r²SCAN+rVV10 with HSE06 band edges predicts that a cubic LaPt2(110)/orthorhombic AlGaN2(100) [wurtzite (11-20)] Schottky contact (remark: this method failed a lab check: a barrier's change between two metals on one substrate) has a Schottky barrier to the conduction band of 1.93 eV and a Schottky barrier to the valence band of 2.46 eV.
r²SCAN+rVV10 with HSE06 band edges gives a L21 Co2FeAl(100)/cubic AlSb(100) Schottky contact (remark: this method failed a lab check: a barrier's change between two metals on one substrate) a Schottky barrier to the conduction band of 1.05 eV and a Schottky barrier to the valence band of 0.508 eV.
r²SCAN+rVV10 with HSE06 band edges gives Fm-3m NiSi2(110) on F-43m AlP(110) (remark: this method failed a lab check: a barrier's change between two metals on one substrate) a Schottky barrier to the conduction band of 0.512 eV and a Schottky barrier to the valence band of 1.75 eV.
r²SCAN+rVV10 with HSE06 band edges predicts that Ni(111) in contact with MgTiO3(10−14) (ilmenite type) has a Schottky barrier to the conduction band of 1.24 eV.
r²SCAN+rVV10 with HSE06 band edges predicts that a trigonal NiTe2(0001)/hexagonal ZnO(0001)A Schottky contact (remark: this method failed a lab check: a barrier's change between two metals on one substrate) has a Schottky barrier to the conduction band of 0.133 eV and a Schottky barrier to the valence band of 2.39 eV.
r²SCAN+rVV10 with HSE06 band edges predicts that Fm-3m ScSe(100) on Fm-3m K2S(111) (remark: this method failed a lab check: a barrier's change between two metals on one substrate) has a Schottky barrier to the conduction band of 2.31 eV and a Schottky barrier to the valence band of 1.05 eV.
r²SCAN+rVV10 with HSE06 band edges gives Fm-3m Ir(100) on Imma Zn2SnO4(001) [spinel (100)] (remark: this method failed a lab check: a barrier's change between two metals on one substrate) a Schottky barrier to the conduction band of 0.577 eV and a Schottky barrier to the valence band of 2.24 eV.
r²SCAN+rVV10 with HSE06 band edges predicts that a trigonal Ag2F(10-10)/tetragonal LaCuOS(101) Schottky contact (remark: this method failed a lab check: a barrier's change between two metals on one substrate) has a Schottky barrier to the conduction band of 2.23 eV and a Schottky barrier to the valence band of 0.626 eV.
r²SCAN with HSE06 band edges gives BeTe(001) covered by Al (remark: this method failed a lab check: a barrier's change between two contacts on one III–V crystal; this method failed a lab check: a barrier's change between two nitrides or other such compounds on Si or Ge) a Schottky barrier to the conduction band of 1.41 eV and a Schottky barrier to the valence band of 1.00 eV.
r²SCAN+rVV10 with HSE06 band edges predicts that P-3m1 Ti2O(0001) on Fm-3m MgS(100) (remark: this method failed a lab check: a barrier's change between two metals on one substrate) has a Schottky barrier to the conduction band of 0.0668 eV and a Schottky barrier to the valence band of 3.77 eV.
r²SCAN+rVV10 with HSE06 band edges gives a trigonal Ag2F(10-10)/trirutile MgSb2O6(001) Schottky contact (remark: this method failed a lab check: a barrier's change between two metals on one substrate) a Schottky barrier to the conduction band of 1.61 eV and a Schottky barrier to the valence band of 1.66 eV.
r²SCAN+rVV10 with HSE06 band edges predicts that a MAX-phase Ti2AlN(0001)/cubic ZnS(110) Schottky contact (remark: this method failed a lab check: a barrier's change between two metals on one substrate) has a Schottky barrier to the conduction band of 0.663 eV and a Schottky barrier to the valence band of 2.74 eV.